Computed values

crystal; space group; case; functional; result
Bi2Sc2BaS; P4/mmm; (101) slab, terminated by ScS over Bi and, on the other side, terminated by Bi over BaSc; r²SCAN+rVV10; "avg. surface energy γs 0.65 J/m2; mean tensile surface stress τ (in-plane average) 1.3 N/m"
Bi2Ba4O; I4mm; (103) slab, terminated by Bi over 2 Ba and, on the other side, terminated by Ba over O; r²SCAN+rVV10; "avg. surface energy γs 0.77 J/m2; offset of occupied surface levels above the VB edge 0.34 eV; bulk CBM minus lowest unoccupied surface-state energy 0.42 eV; mean tensile surface stress τ (in-plane average) 0.2 N/m"
CuNi3Ca2Si2; P3m1; (0001) slab, terminated by Ca over Ni and, on the other side, terminated by Cu over Si; DFT (r2SCAN); "avg. surface energy γs 1.05 J/m2; mean tensile surface stress τ (in-plane average) 0.5 N/m"
Rh3LaSi2; P6/mmm; (0001) slab, terminated by 3 Rh over LaSi2 and, on the other side, terminated by LaSi2 over 3 Rh; DFT (r2SCAN); "avg. surface energy γs 2.04 J/m2; mean tensile surface stress τ (in-plane average) 1.3 N/m"
Al21Pt8; I41/a; (110) slab, terminated by Al over Al, Al and PtAl and, on the other side, terminated by Al over Al and PtAl; DFT (r2SCAN); "avg. surface energy γs 1.51 J/m2; mean tensile surface stress τ (in-plane average) 1.1 N/m"
XA-type CoFe2Si; -; (111) slab, terminated by half a plane of Fe over Si and, on the other side, terminated by half a plane of Fe over Fe and Co; DFT (r2SCAN); "avg. surface energy γs 2.53 J/m2; mean tensile surface stress τ (in-plane average) 1.9 N/m"
Heusler InAu2Y; -; (100) slab, terminated by YIn over 2 Au and, on the other side, terminated by 2 Au over YIn; DFT (r2SCAN); "avg. surface energy γs 1.21 J/m2; mean tensile surface stress τ (in-plane average) 1.4 N/m"
Co4Si; I4/m; (110) slab, terminated by Co over Co and Co and, on the other side, terminated by Si over Co; DFT (r2SCAN); "avg. surface energy γs 2.28 J/m2; mean tensile surface stress τ (in-plane average) 2.4 N/m"